At the GGA-PBEsol level, Fe solute atom at the [1-10]-axis Σ11 symmetric tilt CSL boundary on the (113) plane of fcc Cu (one solute atom per 0.85 nm²) (remark: the same calculation in r2SCAN missed its lab check) shows an E_seg at the most favorable segregation site, relative to a substitutional site in bulk Cu (negative if bound) of 0.02 eV.
At the GGA-PBEsol level, the band of the skeletal bend at CH bonded to two C (mixed with the C-C stretch of CH bonded to two C; 2 modes per cell) at the reacting site after the step Si-H* + SiPh(OMe)3 → Si-SiPh(OMe)2* + MeOH on Si(100)-(2×1), with one H on each dimer atom (1.2 nm² cell) (remark: not checked against measurements; the product may have lower forms) shows an IR band intensity per simulation cell (electric field along the surface normal) of 0.2 km/mol.
At the level of a mean-field microkinetic model on RPBE//rev-vdW-DF2 (worse than guessing on published processes), thermal ALD of Rh on Rh(111) from Rh(Me-amd)(CO)2, then CH3CH(CH3)OH (doses: 10 Pa for 2 s then 100 Pa for 10 s, with 5 s purges, Me-amd: N,N'-dimethylacetamidinate) (remark: this model missed its lab check; the model has no sink for the precursor's carbon, so any that stays limits growth; unlimited, CVD-like growth from an endless supply of gas, with solid C favoured; not yet steady) shows a net per-cycle Rh growth at 400 °C of 1.4 atoms/nm².
At the r²SCAN level, diffusion of the pair of substitutional Sn and a vacancy on Si sites along the (114)[1-10] symmetric tilt grain boundary in C11b MoSi2 (remark: not checked against measurements) shows a [1-10] migration barrier of 3.19 eV, a [22-1] migration barrier of 4.04 eV and a lowest-direction migration energy relative to bulk of 2.34 eV.
According to DD-r²SCAN, the Au(Ga) defect in zinc-blende gallium monoarsenide in #216 (net spin 1 μB at charge -1 and 0 μB at charge -2) has a trap level Et − Ev (-2/-1) of 0.77 eV and a trap depth Ec − Et (-2/-1) of 0.58 eV.
According to GGA-PBEsol, the band of the O-H stretch of hydrogen-bonded OH bonded to Hf and Si (one mode per cell) at the reacting site after the step O-SiMe3* + HfCl4 → O-HfCl3* + SiMe3Cl (earlier: SiMe3(NMe2) binds at O-H and loses NMe2 as HNMe2) on α-cristobalite SiO2(101) with 4.9 single silanols per nm² (1.6 nm² cell) (remark: the product may have lower forms) has a d_avg of the bonds involved in the stretching mode of 0.997 Å.
At the r²SCAN+rVV10 level, a W atom (bonded to 4 N, and to Mo of the surface) of intact adsorbed W(NtBu)2(NMe2)2 on bare Mo(110) (coverage 0.65 per nm²) (remark: partly dissociated, with a bond stretched by over 18%; at best metastable, as a reacted form is lower) shows a d_min(W–N) of 1.96 Å, a max. W-N bond distance of 2.47 Å, a distance from adsorbate W to the bonded surface Mo atom of 2.67 Å and a height relative to the topmost heavy atom of the surface before adsorption of 2.3 Å.
According to HSE06 ΔSCF on r²SCAN geometries, a Zn atom (with a share of the trapped electrons; neighbours O at 1.85 and 2.33 Å; nearest metal Ga at 2.40 Å; 2.17 Å from the defect) at an O vacancy holding one H (charge -1; as H on metal; the missing O was bonded to 2 Ga and 1 Zn; nearest metals Ga at 1.7 Å, Ga at 2.0 Å, Zn at 2.2 Å, Ga at 3.6 Å and Ga at 3.6 Å) in a-GaZnO (Ga:Zn = 1:1) (remark: not checked against measurements; a learned potential made the glass; metals trap two of the electrons; without the cell's charged background, about 0.2 eV higher per unit of positive charge) has a Zn 2p XPS binding energy shift vs. the mean over Zn atoms in the defect-free film of 0.31 eV.
According to r²SCAN-D4//ωB97X-D3(BJ), the gas-phase dissociative electron attachment e⁻ + CrO2(OEt)2 → CrO2(OEt)⁻ + OEt (remark: not checked against measurements; the double hybrid and the other functionals disagree; a structure keeps a stray imaginary mode) has a reaction threshold energy from thermochemistry at 0 K of 1.17 eV.
According to PBEsol on HSE06 geometries, the Ru(Al) defect in 2H-aluminium nitride (charge -1, spin 1, about C3v symmetry, nucleus: Al with 4 N at 1.85 to 1.92 Å, 2.92 Å from the atom with the most spin, mean of 3 alike) (remark: the ground state is unsure; the isotropic part lacks core polarization) has an isotropic hyperfine parameter a for ²⁷Al of -1.30 MHz and a ²⁷Al anisotropic hyperfine constant b (A∥ = a + 2b) of 0.69 MHz.
At the RPBE//rev-vdW-DF2 level, CH3CH(CH3)OH(ads) → CH3CH(CH3)O(ads) + H(ads) on Me-amd-precovered (2.5 nm⁻²) Ir(111) (1.61 nm² cell, Me-amd: N,N'-dimethylacetamidinate) (remark: the reactant is unbound in this method, so this means little) shows a reaction barrier measured from the adsorbed reactant of 1.09 eV.
At the r²SCAN level, the H(i)-Re(W) complex in 2H-tungsten(IV) selenide (2H polytype, at the measured lattice, charge 0, C2v symmetry, local vibrational mode: the highest of 3, an asymmetric W-H-W stretch) shows a kinetic energy distribution (KED) fraction for the H atom in the defect of 0.99 and a tilt of the defect H atom's oscillation direction away from the c-axis of 90 °.